Formula	Space group	Case	Theory	Defect formation enthalpy ΔH_f [eV]
V₄PS₈	#216	neutral S vacancy (Vac(S)) (4-fold site), supercell size: 26 atoms, reference: pure elements	MACE-MPA-0 (machine-learned potential)	1.34